Simulation summary

Formula	Case	Theory	Remark	Bond length O-Si [Å]	Bond length O-Al (to the adsorbate) [Å]
dehydrated a-SiO2 (strained, exposed Si sites, 1.4 free OH nm⁻²)	surface O atom (bonded to Si, and to Al of the adsorbate; 0.9 Å below the adsorbate-free surface's top heavy atom) beside reacted AlEt3 (split into C4H10Al (on O) and C2H5 (on Si)), at a coverage of 0.69/nm²	r2SCAN+rVV10	one small patch, and a learned potential made the glass; the surface is metastable, as it has a lower form; other products may be lower	1.59	1.71